First-principles data

compound	case	functional	remark	result
splitting of chemisorbed SiH3 into adsorbed SiH2 and a hydrogen adatom on Si-terminated TaSi2(10-12)	-	optB88-vdW//rev-vdW-DF2	not checked against measurements	reaction energy (each species adsorbed separately) -0.16 eV
clean Ru(0001)	reaction Ru(chd)(CO)3 → Ru(chd)(CO)2* + CO* (Ru(chd)(CO)3 = tricarbonyl(1,3-cyclohexadiene)ruthenium) at a full inhibitor layer of acetylacetone (enol) (bound by Hacac → C5H7O2* + ½ H2; 2.5 per nm²), surface cell area 1.57 nm²	rev-vdW-DF2//r2SCAN+rVV10	not checked against measurements; the inhibitors move aside, over an unknown barrier	reaction energy (from the separated reactants to the adsorbed products) -1.45 eV
amorphous Si3N4 with 4.3 NH2 and 4.3 NH per nm²	reaction N-H* + MoO2Cl2 → N-MoO2Cl* + HCl at a full inhibitor layer of CF3C2H4SH (bound by CF3C2H4SH + NH2* → C3H4SF3* + NH3; 3.4 per nm²), 1.16 nm² cell	r2SCAN+rVV10	not checked against measurements; its edge-sharing tetrahedra may be unusually reactive; one patch of a glass that a learned potential made; the slab has a lower form	reaction energy (from the separated reactants to the adsorbed products) 0.64 eV
formation of cyclo[CCHCHCHCHCH]* and H* from C6H6* on the (110) surface of Mo	-	RPBE//rev-vdW-DF2	not checked against measurements	reaction energy (each species adsorbed separately) 0.23 eV
reaction TaH3(Cp)* → TaH2(Cp)* + H* on N-terminated ε-TaN(10-11)	-	optB88-vdW//rev-vdW-DF2	this method puts whole depositions too far uphill	reaction energy (each species adsorbed separately) -0.51 eV
H loss from CNH* to give CN* and H* on Si-terminated C49-TiSi2(021) (a axis shortest, b axis longest)	-	rev-vdW-DF2	not checked against measurements	reaction energy (each species adsorbed separately) -0.05 eV
amorphous SiO2 surface with an OH density of 4.1 nm⁻²	reaction C2H3O2* + H2O → AcOH + OH* at a full inhibitor layer of acetic acid (bound by AcOH + OH* → C2H3O2* + H2O; 3.4 per nm²), surface cell area 1.45 nm²	r2SCAN+rVV10	this method missed its lab check on layers' densities and losses; one patch of a glass that a learned potential made; the slab has a lower form	reaction energy (from the separated reactants to the adsorbed products) -0.51 eV; reaction energy (from the separated reactants to the separated products) 0.10 eV; desorption energy of the gaseous product 0.61 eV
reaction Rh(Me-amd)(CO)2* + O* → Rh(CH3NC(CH3)NCH2)(CO)2* + OH* on Rh(111)	Me-amd: N,N'-dimethylacetamidinate	r2SCAN+rVV10//rev-vdW-DF2	this method puts whole depositions too far uphill; a bond is so stretched that an adsorbate may be little more than its pieces; a ligand is bound by another atom than usual; the slab's lower magnetic state isn't used	reaction energy (each species adsorbed separately) -0.09 eV
formation of Al(CH3CH(CH2)CH3)F* and CH3CH(CH2)CH3* from Al(CH3CH(CH2)CH3)2F* on the Al-terminated (110) facet of γ-phase TiAl	-	rev-vdW-DF2	this method puts whole depositions too far uphill	reaction energy (each species adsorbed separately) 0.00 eV
reaction H2* → 2 H* on Al/Ni-terminated NiAl(110) precovered with 8.5 Cl per nm²	supercell area of 0.94 nm²	rev-vdW-DF2	not checked against measurements	reaction energy (each species adsorbed separately) 0.53 eV
Si(111) covered by 1 ML H (one per top Si atom)	etch step (*Si)GeCl3 + H(g) → *Si• + GeHCl3(g) (H• breaking the last Ge-Si back bond, from the Ge side), 1.15 nm² supercell	RPBE//r2SCAN+rVV10	not checked against measurements; its electronic state is in doubt	reaction energy (from the separated reactants to the adsorbed products, before desorption) -1.00 eV; desorption energy of the gaseous product -0.22 eV
elementary step CH3C(CH2)NC* → CH2C(CH2)NC* + H* at the Ni/Si-terminated (111) surface of NiSi	-	optB88-vdW//rev-vdW-DF2	not checked against measurements; the surface itself rearranges	reaction energy (each species adsorbed separately) 0.04 eV